According to PBE, a W-for-Ta substitution (site 1 of 2) in tantalum nitride (TaN) [P63/mmc] (1 in 16) has a D(E) averaged from about 0.4 eV below to about 0.4 eV above EF of 0.254 states/eV per atom.